DFT results

We ran BEEF-vdW on Gd₂Hf₂O₇ (Fd3̄m) and found that its formation enthalpy is -3.5 eV per atom.
When Ca₆Fe₅Ge₅O₂₄ (I4₁/a) is calculated with r2SCAN+U (remark: the magnetic order is undecided), the magnetization M is 0.2 μB/atom.
When Zr₁₅WN₁₆ (3 1 0) (Im3̄m) is calculated with r2SCAN meta-GGA, the surface energy per unit area is 2.0 J m⁻².
When AlMoO₄ (C2/m) is calculated with r2SCAN meta-GGA, the V/N is 10 Å^3/atom.
When NaCa₃RuO₆ (R3̄c) is calculated with r2SCAN meta-GGA, the D_calc is 4.15 g/cm^3, the energy above the convex hull of competing phases is -27 meV per atom and the atomisation energy per atom is 5.25 eV per atom.
When NaSn₂F₅ (P4₂/nbc) is calculated with r2SCAN meta-GGA, the energy of the self-trapped hole level above the valence band maximum is 2.61 eV, the hole self-trapping energy is 1.01 eV and the hole polaron migration barrier is 0.38 eV.
When Ti₂N (Fd3̄m) is calculated with r2SCAN meta-GGA, the magnetization M is 0.0 μB/atom.
We ran r2SCAN+D4 on SbTe₂ (C2/m) and found that its D_calc is 6.20 g/cm^3 and its total density of states (TDOS) at EF is 0.08 per eV per atom.
We ran r2SCAN meta-GGA on V₆CN (P1) and found that its D_calc is 6.03 g/cm^3, its energy above the convex hull of competing phases is 63 meV per atom, its atomisation energy per atom is 5.63 eV per atom and its total density of states (TDOS) at EF is 0.67 per eV per atom.
When α-NiMoO4 (C2/m) is calculated with r2SCAN+U+rVV10 (remark: the magnetic order is undecided), the magnetization M is 0.3 μB/atom.
We ran r2SCAN meta-GGA on MoNiP₂ (P6₃/mmc) and found that its formation enthalpy is -0.6 eV per atom.
When Cu₂ZnSiSe₂S₂ (C2) is calculated with HSE06 hybrid DFT, the calculated band gap is 2.0 eV.
We ran r2SCAN meta-GGA on MnO₂ (Pa3̄) and found that its magnetization M is 0.0 μB/atom.
When Li₄Ca₄Si₂S₅ (P3̄m1) is calculated with HSE06 hybrid DFT, the calculated band gap is 1.0 eV.
We ran r2SCAN meta-GGA on the (10-11) surface of Pt2CuSn4 (R-3m) and found that its vacuum work function is 4.5 eV.
When KGdO₂ (R3̄m) is calculated with HSE06 hybrid DFT, the calculated minimum vertical gap between the valence and conduction bands is 5.41 eV and the calculated electronic band gap Eg with SOC included is 5.34 eV.
When Mg₂GeTe₄ (I4̄) is calculated with r2SCAN+rVV10, the V/N is 33 Å^3/atom.
We ran optB86b-vdW on Ge₂S₃ (R3̄) and found that its V/N is 24 Å^3/atom.
We ran r2SCAN meta-GGA on AgMg₈Hg₇Te₁₆ (1 1 1) (P4̄) and found that its surface energy per unit area is 0.3 J m⁻².
We ran rev-vdW-DF2 on MoBSe₃ (P3̄m1) and found that its V/N is 19 Å^3/atom.
We ran HSE06 hybrid DFT on Pr2CuTaO6 (P21/c) (remark: 4f levels left out) and found that its calculated minimum vertical gap between the valence and conduction bands is 2.98 eV and its calculated electronic band gap Eg with SOC included is 2.95 eV.
When BiRh₂Te₃ (Pc) is calculated with r2SCAN meta-GGA, the V/N is 23 Å^3/atom.
We ran the study of a defect (r2SCAN, along one configuration coordinate) on Ni on the Cu site (Ni_Cu) in Rb₂Cu₂TeS (P2₁/m) and found that its RT width of the acceptor PL band is 0.23 eV.
When La₃AsTe₃ (I4₁32) is calculated with r2SCAN+rVV10, the D_calc is 5.63 g/cm^3, the energy above the convex hull of competing phases is 89 meV per atom and the atomisation energy per atom is 5.10 eV per atom.
We ran r2SCAN meta-GGA on BaPtSe₃ (Pnma) and found that its calculated band gap is 0.4 eV.
When Ca15CuO16 (Immm) is calculated with r2SCAN0, the D_calc is 3.58 g/cm^3 and the energy above the convex hull of competing phases is 33 meV per atom.
When Mg₅Cd₂₄SnSe₃₀ (C2) is calculated with HSEsol, the formation enthalpy is -0.8 eV per atom.
When Sr3CrO5 (P4/ncc) is calculated with HSE06 hybrid DFT, the calculated minimum vertical gap between the valence and conduction bands is 3.65 eV.
We ran r2SCAN meta-GGA on HP-Bi2O3 (P31c) and found that its rigidity modulus is 33 GPa and its tensile modulus is 78 GPa. When Bi2O3 (β (tetragonal)) is measured, the Young's modulus is 90 GPa (490 nm film on fused quartz, (021) oriented, nanoindentation).
We ran the RPA on formation and cohesion (on r2SCAN's orbitals) on CaTi₂N₃ (P3̄m1) and found that its atomisation energy per atom within the random phase approximation (RPA) is 5.72 eV per atom.
We ran r2SCAN meta-GGA on the (10-11) surface of La2CuTe (R-3m) and found that its surface energy per unit area is 0.8 J m⁻².
We ran r2SCANh on GdIn₃₁O₄₈ (R3̄) and found that its calculated band gap is 2.5 eV.